Formula & Symmetry & Case & Theory & Formation energy [eV] \\
\hline
digallium pentatelluride & I4/m & neutral Te vacancy (V_Te), Te-rich & r2SCAN+rVV10 & 1.73 \\
Ti3NbN2 & Cmcm & neutral N vacancy, N-rich & r²SCAN & 4.01 \\
Ni2GeSi & P21/m & neutral Ni vacancy (V_Ni), Ni-rich & r²SCAN & 1.66 \\
OsSbTe & P21/c & neutral Te vacancy (V_Te), Te-rich & r2SCAN+rVV10 & 4.53 \\
lead(II) oxide & P4/nmm & neutral O vacancy (V_O), O-rich & r²SCAN & 3.79 \\
ScNbN2 (scandium niobium nitride) & P63/mmc & neutral N vacancy (V_N), N-rich & r²SCAN & 4.47 \\
BiGaO4 (bismuth gallium oxide) & Cmmm & neutral Bi vacancy (V_Bi), Bi-rich & r²SCAN & 11.16 \\
chromium tantalate & I41md & neutral Ta vacancy (V_Ta), Ta-rich & r²SCAN & 12.34 \\
BaSbTe3 & P212121 & neutral Te vacancy, Te-rich & r2SCAN+rVV10 & 0.81 \\
CdIn2GeN4 & I-42m & neutral N vacancy (V_N), N-rich & r²SCAN & 0.92 \\
Zn2GeSiP4 & I-4 & neutral Zn vacancy (V_Zn), Zn-rich & r²SCAN & 3.42 \\
Sr4Cu2O7 (strontium copper oxide) & P21/c & neutral O vacancy (V_O), O-rich & r²SCAN & 1.31 \\